DFT results

sixth transition state in the aqueous cleavage of the Si-N bond of Si(NH2)3-NHSiH3 (a cluster model of silicon nitride) by water (helped by H2SO4), 3 further explicit waters, etchant at 1 mol/L, its parts already together, associative path; at this point: H transfer
functional: ωB97M-V/SMD//B3LYP-D4
remark: the vibrations don't confirm a saddle
Si-N Wiberg bond order (bond to the leaving group): 0.65
intrinsic atomic orbital charge on the central Si: 1.73 e
intrinsic atomic orbital charge on the leaving N: -1.19 e